Task: estimate the r²SCAN result for an O atom (neighbours Ga at 1.85 Å (which has 4 O), Ga at 1.88 Å (4 O), In at 2.23 Å (5 O); 2.75 Å from the defect) at interstitial H (charge -1; as H on metal; nearest metals In at 1.7 Å, Ga at 2.7 Å, Zn at 3.0 Å, Zn at 3.3 Å and Ga at 3.5 Å) in low-density amorphous InGaZnO4 (5.24 g/cm³) (remark: such values missed their lab check; a learned potential made the glass; usually not the lowest form at this charge).
Answer: ¹⁷O quadrupole coupling C_Q (eQV_zz/h) 5.57 MHz and ηQ 0.64

Q: What does r2SCAN with semicore states give for an O atom (bonded to 2 In and 2 Zn at 1.98 to 2.16 Å) in amorphous In-Ga-Zn oxide (In:Ga:Zn = 3:1:2) (defect-free, quenched sample 6) (remark: such values missed their lab check; a learned potential made the glass)?
A: The ¹⁷O quadrupole coupling C_Q (eQV_zz/h) is 2.75 MHz.

Task: estimate the HSE06 on r2SCAN geometries result for an O atom (bonded to 3 In and 1 Ga; to 2 In and 1 Ga without the defect; 3.99 Å from the defect) at interstitial H (charge -1; as H on metal; nearest metals In at 1.8 Å, In at 1.9 Å, Ga at 2.8 Å, Ga at 3.2 Å and In at 3.5 Å) in amorphous In-Ga-O with In:Ga = 3:1 (remark: such values missed their lab check; a learned potential made the glass; usually not the lowest form at this charge; the sign means little, as η is near 1).
Answer: ¹⁷O quadrupole coupling C_Q (eQV_zz/h) -2.63 MHz

Task: estimate the LAK on r2SCAN geometries result for an O atom (bonded to 2 In and 2 Ga at 2.04 to 2.20 Å) in amorphous InGaZnO_x (In/Ga/Zn molar ratio 3/2/1) (pristine structure from quench run 2) (remark: such values missed their lab check; a learned potential made the glass).
Answer: ¹⁷O quadrupole coupling C_Q (eQV_zz/h) -2.22 MHz

Task: estimate the LAK on r2SCAN geometries result for an O atom (bonded to 2 In and 1 Ga; 3.73 Å from the defect) at interstitial H (charge -1; as a hydroxyl; nearest metals Ga at 2.4 Å, In at 2.4 Å, Ga at 2.4 Å, In at 2.7 Å and Ga at 2.7 Å) in amorphous In-Ga oxide (In:Ga = 2:1) (remark: such values missed their lab check; a learned potential made the glass; the structure isn't a minimum in HSE06; metals trap two of the electrons, and in HSE06 such forms are almost never as stable as charge +1).
Answer: ¹⁷O quadrupole coupling C_Q (eQV_zz/h) 5.29 MHz

Task: estimate the HSE06 on r2SCAN geometries result for an O atom (bonded to 3 In and 1 Ga; 3.32 Å from the defect) at an O vacancy holding one H (charge -1; as H on metal; the missing O was bonded to 2 In and 2 Ga; nearest metals Ga at 1.8 Å, Ga at 2.2 Å, In at 2.3 Å, In at 2.3 Å and Ga at 3.4 Å) in amorphous InGaZnO_x (In/Ga/Zn molar ratio 4/1/1) (remark: such values missed their lab check; a learned potential made the glass; the structure isn't a minimum in HSE06; it may ionize in a larger cell; metals trap two of the electrons, and in HSE06 such forms are almost never as stable as charge +1).
Answer: ¹⁷O quadrupole coupling C_Q (eQV_zz/h) -2.12 MHz

Task: estimate the HSE06 on r2SCAN geometries result for an O atom (bonded to 1 In and 2 Ga; 3.65 Å from the defect) at interstitial H (charge -1; as a hydroxyl; nearest metals Ga at 2.4 Å, Zn at 2.6 Å, In at 2.8 Å, In at 2.9 Å and Ga at 3.2 Å) in amorphous In-Ga-Zn oxide (In:Ga:Zn = 1:4:1) (remark: such values missed their lab check; a learned potential made the glass; metals trap two of the electrons, and in HSE06 such forms are almost never as stable as charge +1).
Answer: ¹⁷O quadrupole coupling C_Q (eQV_zz/h) 4.81 MHz

Q: What does LAK on r2SCAN geometries give for an O atom (bonded to 1 In, 1 Ga and 2 Zn at 1.92 to 2.15 Å) in amorphous InGaZnO_x (In/Ga/Zn molar ratio 5/1/6) (pristine structure from quench run 2) (remark: such values missed their lab check; a learned potential made the glass)?
A: The ¹⁷O quadrupole coupling C_Q (eQV_zz/h) is -1.94 MHz.

Task: estimate the LAK on r2SCAN geometries result for an O atom (bonded to 3 In; 3.88 Å from the defect) at interstitial H (charge -1; as H on metal; nearest metals In at 1.9 Å, In at 1.9 Å, In at 2.4 Å, Zn at 2.7 Å and In at 3.0 Å) in amorphous InGaZnO_x (In/Ga/Zn molar ratio 10/1/1) (remark: such values missed their lab check; a learned potential made the glass; usually not the lowest form at this charge).
Answer: ¹⁷O quadrupole coupling C_Q (eQV_zz/h) 5.62 MHz

Task: estimate the r2SCAN with semicore states result for an O atom (bonded to 1 In and 3 Zn at 1.97 to 2.22 Å) in amorphous In-Zn-O with In:Zn = 1:3 (pristine structure from quench run 4) (remark: such values missed their lab check; a learned potential made the glass).
Answer: ¹⁷O quadrupole coupling C_Q (eQV_zz/h) -2.38 MHz

Q: What does LAK on r2SCAN geometries give for an O atom (bonded to 1 In and 2 Ga; 3.73 Å from the defect) at an O vacancy (charge 0; the missing O was bonded to 2 In and 2 Ga; nearest metals Ga at 1.8 Å, In at 1.8 Å, Ga at 2.2 Å, In at 2.8 Å and Ga at 3.5 Å) in amorphous In-Ga-O with In:Ga = 1:2 (remark: such values missed their lab check; a learned potential made the glass; includes a lasting rearrangement of the glass)?
A: The ¹⁷O quadrupole coupling C_Q (eQV_zz/h) is 5.19 MHz.

Q: What does r²SCAN give for an O atom (bonded to 2 In and 1 Ga; 3.25 Å from the defect) at interstitial H (charge -1; as a hydroxyl; nearest metals Ga at 2.4 Å, In at 2.6 Å, In at 2.7 Å, In at 3.2 Å and In at 3.2 Å) in amorphous InGaZnO_x (In/Ga/Zn molar ratio 2/2/1) (remark: such values missed their lab check; a learned potential made the glass; metals trap two of the electrons, and in HSE06 such forms are almost never as stable as charge +1; includes a lasting rearrangement of the glass)?
A: The ¹⁷O quadrupole coupling C_Q (eQV_zz/h) is 3.69 MHz and the ηQ is 0.78.